First-principles data

Calculations on HfSnS2Se2 in P3m1 (at 4 GPa) with optB88-vdW (remark: without LO-TO splitting) yield a highest zone-center phonon of 332 cm⁻¹.

With r2SCAN, we obtain for S-phase MgCuAl₂ (strained +2.25% in shear between [100] and [010]) a density of states within about 0.2 eV of the Fermi level of 0.265 states/eV per atom.

Calculations on ZrAuSiAs in P4/nmm (keeping the ZrCuSiAs lattice) with PBEsol yield a calculated band gap of 0.00 eV.

In experiments on LiNbO3 (R3c), the formation enthalpy is -2.774 eV/atom. With PBEsol, we obtain for paraelectric LiNbO₃ in R3̄c a formation energy of -2.61 eV per atom.

With PBE0@PBE, we obtain for MgIn2Se4 in Fd-3m a calculated band gap of 2.42 eV.

With PBEsol, we obtain for ordered Ta₀.₅Nb₀.₅Ga₃ in P4/mmm ((001)-plane biaxial strain: -1.5%) a calculated band gap of 0.00 eV.

With rVV10, we obtain for ScB₃N₄ in Amm2 a formation energy of -0.59 eV per atom.

Calculations on Td-WTe₂ with rev-vdW-DF2 yield a density of states within about 0.4 eV of the Fermi level of 0.277 states/eV per atom.

With PBE, we obtain for Sr2RuNbO6 in P4/mmm (at 1.5 GPa) a calculated band gap of 0.00 eV.

With PET-OMat-S (machine-learned potential), we obtain for HfWV₂Si₄ in Pm (remark: without LO-TO splitting) a highest zone-center phonon of 450 cm⁻¹.

With SevenNet-0 (machine-learned potential), we obtain for ThPd₂H₂ in P6/mmm (remark: doubtful: it relaxed to a cell whose proportions differ from the given one's by over 8%) a volume of 13.5 Å³ per atom.

With r2SCAN, we obtain for RuCuAl₄ in P4/nmm ((001)-plane biaxial strain: +1%) a density of states within about 0.4 eV of the Fermi level of 0.385 states/eV per atom, an energy relative to the unstrained cell of 1.750 meV/atom and a mean in-plane stress, positive in tension of 1.885 GPa.